Computed values

Task: estimate the ωB97X-D3(BJ) result for the entrance-channel complex of the gas-phase TaF₅ + N₂H₄ → Ta(NH₂NH)F₄ + HF protolysis (singlet state).
Answer: entropy change from the isolated reactants at 298 K and 1 bar -155.2 J/(mol K) and Σq_Hirshfeld (atoms of reactant 1) -0.29 e

Task: estimate the PBEsol on r²SCAN+rVV10 geometries result for a freestanding (100)-oriented ZrO₂ thin film 6 cation layers thick, cut from the ferroelectric orthorhombic Pca2_1 phase (2 Gd_Zr (top cation layer) + 1 V_O per 1×2 cell, cell area 51 Å², clean slab, polar axis ∥ [001]) (remark: the same calculation in r2SCAN+rVV10 missed its lab check; the doped film is only metastable; the doped film is only metastable with the dopants in the middle).
Answer: dopant segregation energy relative to the middle of the slab (negative = favorable) -0.464 eV per Gd